Calculated properties

Task: estimate the r2SCAN result for Ba3AgZn2 (P4/mmm).
Answer: imaginary dielectric function ε2 (interband only) at 0.5 eV 59, imaginary dielectric function ε2 (interband only) at 0.75 eV 21, imaginary dielectric function ε2 (interband only) at 1 eV 18, imaginary dielectric function ε2 (interband only) at 1.25 eV 16, imaginary dielectric function ε2 (interband only) at 1.5 eV 10 and imaginary dielectric function ε2 (interband only) at 2 eV 9.1